GGA-PBEsol predicts that YCuGeS3 [P21/m] has a lowest zone-centre optic mode frequency (negative when imaginary) of 59.26 cm^-1.